Crystal & Symmetry & Case & expt. & Method & Remark & Result \\
\hline
wurtzite SiGe & P6$_{3}$mc, No. 186 & (10$\bar{1}$0) facet, 10.3 Å film, hydrogen-capped & - & r²SCAN & doubtful: it includes the strain energy of another functional's geometry & surface energy relative to the bulk and H2 molecules 0.225 J/m² \\
Zr5CuPb3 & P63/mcm & Ni substituting for Cu, 1 in 4 & - & r²SCAN & - & substitution energy -0.23 eV \\
MgAl$_{2}$ & P$\bar{3}$m1, No. 164 & (11$\bar{2}$0) facet, 5.9 Å film & - & vdW-DF-C09 & - & work function 3.63 eV \\
BaMg$_{4}$Si$_{3}$ & P4/mmm, No. 123 & neutral magnesium self-interstitial ($\mathrm{Mg_{i}}$), 32-atom cell, from the pure elements & - & PET-MAD-S 1.6 (machine-learned potential) & - & defect formation energy 1.33 eV \\
BaPt$_{2}$S$_{3}$ & P4$_{1}$2$_{1}$2, No. 92 & neutral lithium in an interstitial position ($\mathrm{Li_{i}}$), 24-atom cell & - & GGA-PBE & - & largest shift of a host atom 0.845 Å \\
scandium orthoaluminate & C2/m, No. 12 & (001) facet, 12.8 Å film & - & GGA-PBE & - & ionization potential 6.05 eV \\
Pt6GeGa2 & P-6 & - & - & GGA-PBEsol & - & energy of formation -0.42 eV per atom \\
Na2TaNbO6 & P4/mmm & - & - & GGA-PBEsol & - & shear modulus (Hill average) 112.3 GPa; Young's modulus (Hill average) 283.8 GPa; elastic constant C11 341.8 GPa; elastic constant C12 186.3 GPa; elastic constant C13 73.35 GPa; elastic constant C33 455.9 GPa \\
fluorite-type PtSn$_{2}$ & Fm$\bar{3}$m, No. 225 & - & a = 6.43 Å (fluorite type (C1), 298 K) & GGA-PBE & - & lattice constant a 6.555 Å \\
MgZnCl4 & P2/m & sheet, 1 layer & - & PBE+D3 & doubtful: it includes the strain energy of another functional's geometry & energy of formation -1.52 eV per atom \\
B2 TiCo & - & (110) facet, 8.4 Å film & - & GGA-PBE & - & surface energy 1.83 J/m² \\
2H-copper indium oxide & - & (11$\bar{2}$0) facet, 8.3 Å film & - & GGA-PBEsol & - & electron affinity 4.35 eV \\
MgCdSe$_{2}$ & P3m1, No. 156 & (11$\bar{2}$0) facet, 4.3 Å film & - & HSE06@PBE & - & ionization potential 6.70 eV \\
rubidium hexafluorostannate(IV) & P$\bar{3}$m1, No. 164 & (10$\bar{1}$0) facet, 21.4 Å film & - & PBE0@PBE & - & ionization potential 9.70 eV \\
In2PAs & R3m & (11-20) surface, 10.6 Å film & - & PBE+D3(BJ) & doubtful: it includes the strain energy of another functional's geometry & surface energy 0.74 J/m² \\
Mg$_{7}$Ge$_{7}$C$_{2}$N$_{12}$ & R$\bar{3}$, No. 148 & far pair & - & PBE+D3(BJ) & - & net spin moment of the cell 2 μB; largest spin moment on one atom 0.264 μB \\